Computed values

| Crystal | Space group | System | Method | Remark | Result |
|---|---|---|---|---|---|
| rhombohedral K4ZnP2 | R-3m | +1.5% biaxial strain in the (0001) plane | PBEsol | doubtful | mean electronic relative permittivity 4.749 |
| orthorhombic CdZnSSe | Pmm2 | at 1.5 GPa | PBEsol | doubtful | mean electronic relative permittivity 7.018; long-wavelength refractive index (mean over directions) 2.649 |